Calculated properties

one-shot HSE06 on r²SCAN+rVV10 orbitals and geometries run on a free-standing (100) film of 6 cation layers cut from polar orthorhombic (Pca21) ZrO2, polar axis c, 1×2 cell, bare, doped with 2 Gd for Zr and 1 O vacancy per 51 Å² cell, dopants in the second cation layer (remark: not checked against measurements; the doped film is only metastable) finished: solution energy relative to bixbyite Gd2O3 and monoclinic ZrO2 = 0.515 eV per Gd